- CsRb2NaF4 (Imm2): SG4 (remark: doubtful) hole mass (harmonic mean over directions) 4.380 m_e
- Al4 Cd1 P4 Se1 (R3m): r2SCAN+D3(BJ) hole mass (harmonic mean over directions) 0.477 m_e
- K2Na2TiTe4 (potassium sodium titanium telluride) (C222): PBEsol hole mass (harmonic mean over directions) 0.792 m_e
- CaTaNO2 (I4/mcm): mBEEF hole mass (harmonic mean over directions) 0.373 m_e
- MgLu2SiO6 (I4/m): MS-PBEl hole mass (harmonic mean over directions) 2.152 m_e
- CaZrTi2O7 (calcium zirconium titanium oxide) (C2): SOGGA hole mass (harmonic mean over directions) 2.126 m_e
- GaB3N4 (Cm): r2SCAN hole mass (harmonic mean over directions) 0.826 m_e, shear modulus (Hill average) 208.0 GPa, Young's modulus (Hill average) 507.1 GPa, highest zone-centre vibration of the computed cell 1065 cm⁻¹, energy of mixing from GaN and BN in the P63mc structure 332.1 meV/atom, Poisson's ratio (Hill average) 0.219
- LiAgAl2Se4 (lithium silver aluminum selenide) (I-4): LDA (remark: doubtful) hole mass (harmonic mean over directions) 0.574 m_e
- HfRuIrAl (F-43m): mTASK (remark: doubtful: the gap is so narrow that the bands may be inverted) hole mass (harmonic mean over directions) 0.089 m_e
- Ge2 S3 Sn2 Te1 (Amm2): r2SCAN+rVV10 hole mass (harmonic mean over directions) 0.312 m_e
- Hf1 S4 Se2 Sn2 (P-3m1): r2SCAN+D3(BJ) hole mass (harmonic mean over directions) 0.513 m_e
- CsRb2InBr3Cl (Pm): HSE06 (remark: doubtful) hole mass (harmonic mean over directions) 2.545 m_e
- Bi1 Ge1 Te3 (R-3): r2SCAN+D3(BJ) hole mass (harmonic mean over directions) 0.520 m_e
- Cd3 Mg2 S4 Se1 (R3m): PBEsol hole mass (harmonic mean over directions) 0.388 m_e, shear modulus (Hill average) 17.16 GPa, Young's modulus (Hill average) 46.81 GPa, elastic constant C11 86.05 GPa, elastic constant C12 45.83 GPa
- Na2MgHfTe4 (sodium magnesium hafnium telluride) (P2/m): r2SCAN hole mass (harmonic mean over directions) 0.317 m_e
- In2 S1 Se1 Te1 (Cc): r2SCAN (remark: doubtful) hole mass (harmonic mean over directions) 0.536 m_e